DFT results

Crystal & Space group & System & Functional & Remark & Result \\
\hline
Ca4 O5 Zn1 & I4 & - & r2SCAN meta-GGA & - & cell volume per atom 13 Å3/atom \\
Ca1 Cl1 Cs2 I3 & Immm & (0 1 0) face, 9.1 Å film & HSEsol & doubtful: it includes the strain energy of another functional's geometry & surface formation energy 0.1 J/m² \\
Ge2 Nb1 Si14 Ta2 W5 & P4mm & far pair & CHGNet 0.3.0 (machine-learned potential) & - & binding energy Eb of the defect pair (negative for attraction) 0.007 eV \\
Ge1 Pt1 Zr1 & Pnma & (0 1 0) face, 4.0 Å film & DFT (PBEsol) & doubtful & density of states within about 0.2 eV of the Fermi energy 0.637 states/eV per atom \\
Au1 Pd8 Sn2 & Immm & (0 0 1) face, 6.0 Å film & rev-vdW-DF2 & doubtful: it includes the strain energy of another functional's geometry & surface formation energy 1.5 J/m² \\
Ba1 Bi3 Pt1 & Pmn2₁ & (0 1 0) face, 19.6 Å film & r2SCAN meta-GGA & - & surface formation energy 0.3 J/m² \\
As2 Po2 Se1 & C2/m & - & HSE06+D3(BJ) & - & calculated band gap 0.3 eV \\
monazite-type CaSO₄ & - & neutral native oxygen interstitial, 24-atom cell & HSE06 hybrid DFT & - & calculated width of the largest electronic gap close to EF 7.366 eV; calculated ε(lowest unoccupied) − ε(highest occupied) 7.366 eV \\
Ga2 In1 Y5 & Fmmm & substitutional thallium on the indium site, 1 in 4 & DFT-LDA & doubtful: it includes the strain energy of another functional's geometry & substitution energy E_sub 0.0 eV \\
Bi1 Cd2 O6 Sb1 & R3 & - & r2SCAN meta-GGA & - & enthalpy of formation -1.4 eV/atom \\
Eu1 Pd3 & - & slab cut parallel to the (111) plane, about 7 Å thick, with Sc for the outermost Eu & HSE03 & - & calculated band gap 0.0 eV \\
Cd1 Ge1 N2 & - & slab cut parallel to the (010) plane, about 14 Å thick (on the ordered crystal's own axes), with Zn for the outermost Cd & HSE06 hybrid DFT & - & calculated minimum direct energy gap 2.258 eV \\